Calculated properties

Q: What does LC-ωPBE-D3(BJ)/SMD//B3LYP-D4 with no outer waters and a literature proton hydration energy give for the dissociation of aqueous [NbO(C2H3O2)(OH)2(H2O)2] into H⁺ and [NbO(C2H3O2)(OH)3(H2O)]⁻ (ligand, in any protonation state: acetate) (remark: the same calculation in ωB97M-V/SMD missed its lab check; the method's mean absolute error on like measurements is 4.1 log units)?
A: The ionisation constant pKa at 25 °C is 5.8.

Task: estimate the ωB97M-V/SMD//B3LYP-D4 with 12 explicit outer waters plus a DLPNO-CCSD(T) correction found without them result for the dissociation of [Y(SO4)(H2O)7]⁺ into [Y(SO4)(OH)(H2O)6] and H⁺ in aqueous solution (ligand, in any protonation state: sulfate) (remark: the same calculation in ωB97M-V/SMD missed its lab check; the method's mean absolute error on like measurements is 1.9 log units).
Answer: ionisation constant pKa at 25 °C 6.3

Q: What does ωB97M-V/SMD//B3LYP-D4 with 12 explicit outer waters give for the dissociation of [Hg(CH3N5)(OH)(H2O)2]⁺ into [Hg(CH2N5)(OH)(H2O)2] and H⁺ in aqueous solution (ligand, in any protonation state: 5-aminotetrazolate) (remark: this method missed its lab check; the method's mean absolute error on like measurements is 1.6 log units)?
A: The ionisation constant pKa at 25 °C is 4.4 and the standard reaction free energy ΔG° at 25 °C is 25.3 kJ/mol.

Q: What does r2SCAN-D4/SMD//B3LYP-D4 with no outer waters and a literature proton hydration energy give for H⁺ release from [Ce(C2H5NO2)(OH)(H2O)5]³⁺ to form [CeO(C2H5NO2)(H2O)5]²⁺ in aqueous solution (ligand, in any protonation state: glycinate) (remark: the same calculation in ωB97M-V/SMD missed its lab check; the method's mean absolute error on like measurements is 4.0 log units)?
A: The ionisation constant pKa at 25 °C is 1.9.